Computed values

Formula, Space group, Case, Functional, Remark, Result, experiment
W2Mo3S6Se4, Cm, "sheet, 2 layers", rVV10, -, hole mass (harmonic mean over directions) 1.115 m_e, -
CoI₃, R3̄, "2D sheet, 3 layers thick", r2SCAN+rVV10, -, cleavage energy 0.26 J/m2, -
Sc₄HfN₅, Immm, "(010) surface, 6.7 Å thick", r²SCAN, doubtful, work function 2.15 eV, -
FeNi₂, P6̄2m, "Au-on-Fe substitution (site 1 of 2), on 1 of 9 sublattice sites", r²SCAN, -, lattice constant a 6.879 Å; lattice constant c 2.478 Å; mean distance from the doped site to its 11 nearest neighbours 2.529 Å; change in volume per atom 2.418 %, -
Ni4MnFe3, I4/mmm, -, r2SCAN+rVV10, doubtful: it relaxed to a cell whose proportions differ from the given one's by over 8%, density of states within about 0.4 eV of the Fermi level 0.666 states/eV per atom; spin polarisation near the Fermi level -58.95 %; highest zone-centre vibration of the computed cell 337.6 cm⁻¹; largest spin moment on one atom 3.583 μB; orbital moment of the most magnetic element 0.006 μB; energy of mixing from NiFe and NiMn in the P4/mmm structure 46.12 meV/atom, -
Hf₂SSe₃, Pmn2₁, -, DFT-LDA, doubtful: it includes the strain energy of another functional's geometry, energy of formation -1.40 eV/atom, -
CoIr₃In₈, P422, -, GGA-PBEsol, -, density 11.14 g/cm³; mean distance to the nearest neighbour 2.726 Å; lattice constant a 6.388 Å; lattice constant c 5.674 Å; mean distance from Ir to its 10 nearest neighbours 2.776 Å; mean distance from Co to its 10 nearest neighbours 2.739 Å, -
wurtzite GaN, P63mc, "Re substituting for Ga, 4.17% Re", GGA-PBEsol, -, calculated widest gap near the Fermi level 1.981 eV; calculated gap between filled and empty levels 0.000 eV, "undoped GaN (2H, P63mc): band gap 3.4 eV"
RuCuGa₂, P4/mmm, "(110) surface, 4.4 Å thick", TM, -, density of states within about 0.2 eV of the Fermi level 0.612 states/eV per atom, -
Ga₆AlAs₄Sb₃, P1, "neutral Al self-interstitial, 28-atom supercell, elemental reference states", GGA-PBEsol, doubtful, defect formation energy 2.23 eV, -
Mn₂Hg₅, -, "thin film exposing the (100) face, about 10 Å thick, with cadmium in place of the outermost mercury", HSE, -, calculated band gap 0.00 eV, -
La₅Ru₃Ga₂, I2₁3, "Ge-on-Ga substitution, on 1 of 8 sublattice sites", SevenNet-0 (machine-learned potential), -, substitution energy -0.27 eV, -